Computed values

With rev-vdW-DF2, we obtain for CCH₂CHCCCHCHC* + O* -> CCHCHCCCHCHC* + OH* on Ir (100) (remark: a much lower path may exist) a length of the breaking C-H bond in the transition state of 1.25 Å, a r(H···O) of the newly forming bond in the transition structure of 1.42 Å, an imaginary frequency of the transition state (magnitude, rigid slab) of 842 cm^-1, a transition-state net Bader charge of the adsorbate of -1.33 e and a zero-point vibrational energy correction to the forward reaction barrier of -0.12 eV.
Calculations on the dissociation of adsorbed CCCHCHO into adsorbed CCCHCO and H on Rh(100) with rev-vdW-DF2 yield a length of the breaking C-H bond in the transition state of 1.55 Å, an imaginary frequency of the transition state (magnitude, rigid slab) of 749 cm^-1, a transition-state net Bader charge of the adsorbate of -0.78 e and a zero-point vibrational energy correction to the forward reaction barrier of -0.15 eV.
Calculations on the reaction Ru(PhEt)(chd)* + O* → Ru(cyclo[C(CH2CH2)CHCHCHCHCH])(chd)* + OH* on Ru(10-15) precovered with 5.9 O per nm² (1.69 nm² cell, PhEt: ethylbenzene, chd: 1,3-cyclohexadiene) with rev-vdW-DF2 (remark: the barrier may be far too high, as the path may not begin at the reactant's lowest pose; the layer rearranges into a higher form than its reference, and a lower one may exist; the search may have missed a lower arrangement of the layer) yield a length of the breaking C-H bond in the transition state of 1.46 Å, a r(H···O) of the newly forming bond in the transition structure of 1.19 Å, an imaginary frequency of the transition state (magnitude, rigid slab) of 1366 cm^-1, a transition-state net Bader charge of the adsorbate of -0.92 e and a zero-point vibrational energy correction to the forward reaction barrier of -0.18 eV.
With rev-vdW-DF2, we obtain for the reaction HCOOH* → COOH* + H* on Mo(110) precovered with 2.3 acac per nm² (1.75 nm² cell, acac: acetylacetonate) (remark: the layer has a lower arrangement that the search missed; the saddle is mainly another motion than the bond's breaking) a length of the breaking C-H bond in the transition state of 1.20 Å, an imaginary frequency of the transition state (magnitude, rigid slab) of 213 cm^-1, a transition-state net Bader charge of the adsorbate of -0.81 e and a zero-point vibrational energy correction to the forward reaction barrier of -0.06 eV.
Calculations on CH₃N(CH₂)CHCH(a) → CH₃N(CH)CHCH(a) + H(a) on CoSi₂(110)-Co/Si with rev-vdW-DF2 yield a length of the breaking C-H bond in the transition state of 1.63 Å, an imaginary frequency of the transition state (magnitude, rigid slab) of 738 cm^-1, a transition-state net Bader charge of the adsorbate of -1.27 e and a zero-point vibrational energy correction to the forward reaction barrier of -0.12 eV.
Calculations on dissociation of adsorbed CH₂NH₂ into CHNH₂* and H* on Al-terminated Ni₂Al₃(101̄1) with rev-vdW-DF2 yield a length of the breaking C-H bond in the transition state of 1.97 Å, an imaginary frequency of the transition state (magnitude, rigid slab) of 364 cm^-1, a transition-state net Bader charge of the adsorbate of -0.89 e and a zero-point vibrational energy correction to the forward reaction barrier of -0.19 eV.
Calculations on CH₂CH(a) → CH₂C(a) + H(a) on RuAl(110)-Al/Ru with rev-vdW-DF2 yield a length of the breaking C-H bond in the transition state of 1.38 Å, an imaginary frequency of the transition state (magnitude, rigid slab) of 445 cm^-1, a transition-state net Bader charge of the adsorbate of -0.70 e and a zero-point vibrational energy correction to the forward reaction barrier of -0.15 eV.
Calculations on the decomposition of adsorbed HCN to adsorbed CN and adsorbed H on silicon-terminated Mo₃Si(110) with 17.7 preadsorbed silicon atoms per square nanometer (in-plane cell area 1.35 nm²) with rev-vdW-DF2 (remark: the surface itself rearranges; the search may have missed a lower arrangement of the layer; the saddle is mainly another motion than the bond's breaking) yield a length of the breaking C-H bond in the transition state of 1.10 Å, an imaginary frequency of the transition state (magnitude, rigid slab) of 454 cm^-1, a transition-state net Bader charge of the adsorbate of -0.42 e and a zero-point vibrational energy correction to the forward reaction barrier of -0.10 eV.
With rev-vdW-DF2, we obtain for bond cleavage in adsorbed CH₃CHCHC yielding CH₂CHCHC* + H* on the Mo/Si termination of tetragonal MoSi₂(110) a length of the breaking C-H bond in the transition state of 1.63 Å, an imaginary frequency of the transition state (magnitude, rigid slab) of 846 cm^-1, a transition-state net Bader charge of the adsorbate of -2.11 e and a zero-point vibrational energy correction to the forward reaction barrier of -0.16 eV.
Calculations on Rh(CH₂CHCH₂)(CO)₂* → Rh(CH₂CHCH)(CO)₂* + H* on Si-terminated RhSi(011) (MnP type, b < a < c) with 20.2 Rh nm⁻² preadsorbed (in-plane cell area 1.58 nm²) with rev-vdW-DF2 (remark: the barrier may be too high, as the path starts above the reactants' lowest state) yield a length of the breaking C-H bond in the transition state of 1.62 Å, an imaginary frequency of the transition state (magnitude, rigid slab) of 726 cm^-1, a transition-state net Bader charge of the adsorbate of -0.65 e and a zero-point vibrational energy correction to the forward reaction barrier of -0.21 eV.
Calculations on the reaction Ni(iPr-amd)* → Ni(CH3CH(CH2)NC(CH3)NCH(CH3)CH3)* + H* on Ni/Si-terminated NiSi(010) (axes b < a < c) (iPr-amd: N,N'-diisopropylacetamidinate) with rev-vdW-DF2 (remark: the barrier may be too low, as DFT didn't follow the whole path) yield a length of the breaking C-H bond in the transition state of 1.74 Å, an imaginary frequency of the transition state (magnitude, rigid slab) of 699 cm^-1, a transition-state net Bader charge of the adsorbate of -1.08 e and a zero-point vibrational energy correction to the forward reaction barrier of -0.15 eV.